compound, symmetry, system, functional, remark, result
Cu, Fm-3m, "randomly distributed substitutional Mn on Cu sites, 2.9 defects per 100 lattice sites, initialized ferromagnetically", PBEsol, from only two cells, approximate Cu share of the projected DOS at the Fermi level 90 %; approximate Mn share of the projected DOS at the Fermi level 10 %
ZrHfO4, Pc, "F replacing O neighboring N replacing O, polar orthorhombic phase, Hf and Zr in alternate (001) planes, charge +1, spin 1/2, on the O site with 1 Hf and 2 Zr at a mean 2.11 Å and the O site with 2 Hf and 1 Zr at a mean 2.11 Å, about C1 symmetry, nucleus: Hf with 1 N at 2.11 Å and 6 O at 2.12 to 2.23 Å, 2.11 Å from the atom with the most spin", DD-PBE0 on HSE06 geometries, this charge is never the stable one, net unpaired spin inside the atomic Voronoi polyhedron -0.002 electrons